rhombohedral Zr₂AuGa₃ (R-3m, #166); PBEsol; volume: 17 Å³/atom